Simulation summary

r²SCAN predicts that LaCa3Ge8 [No. 115] has a volume of 23.7 Å³ per atom.
PET-OMAD-S (machine-learned potential) predicts that WNbSi4 [Cmmm] (remark: without LO-TO splitting) has a top optical phonon of 372 cm⁻¹.
r²SCAN gives HfTaB2 [P4/mmm] (on the lattice of HfTaC2) an elastic Debye temperature of 519.4 K.
optB88-vdW gives Pd3PtGe2Si2 [No. 6] (+6.75% shear strain between [010] and [001]) a calculated band gap of 0.00 eV.
GGA-PBEsol gives Ta2LaNaO6 [No. 123] (+1% biaxial strain in the (110) plane) a lattice constant a of 4.004 Å, a lattice constant c of 8.049 Å, a density of 7.975 g/cm³, a mean distance to the nearest neighbour of 2.159 Å, a shortest distance from Na to its first shell of neighbours of 2.803 Å and a longest distance from Na to its first shell of neighbours of 2.921 Å.
GGA-PBEsol gives CdHgSTe [No. 156] (-0.75% uniaxial strain along [11-20]) a volume of 29.5 Å³ per atom.
SevenNet-l3i5 (machine-learned potential) gives ZrWMo2N4 [P-3m1] (-1.5% biaxial strain in the (11-20) plane) an energy relative to the unstrained cell of 6.950 meV/atom and a mean in-plane stress, positive in tension of -6.741 GPa.
PW91 predicts that CdHgSSe [R3m] (remark: doubtful: so small a gap may close between the k-points) has a calculated band gap of 0.03 eV.
LDA predicts that a two-dimensional structure of GaSe (remark: doubtful) has a hole mass (harmonic mean over directions) of 3.098 m_e.
GGA-PBE gives CrTiSe2 [No. 164] (on the lattice of TiCrS2) (remark: doubtful) a density of states within about 0.2 eV of the Fermi level of 0.749 states/eV per atom.
GGA-PBEsol predicts that In3La [No. 221] (remark: doubtful) has a mean Fermi velocity of 5.815 10⁵ m/s.
r²SCAN predicts that MnCrPSb [No. 156] has a calculated band gap of 0.00 eV.